Computed values

When BeHg3S2Se2 (Fmm2) (+1% isotropic strain within the (001) plane) is calculated with vdW-DF-cx, the ΔE vs. the undeformed cell is 0.748 meV/atom and the half-trace of the in-plane stress tensor (compression negative) is 0.523 GPa. We ran PBEsol on K3Na6As2P (Immm) (remark: doubtful) and found that its average ε_∞ is 7.880 and its n_avg (long-wavelength limit, mean over directions) is 2.807.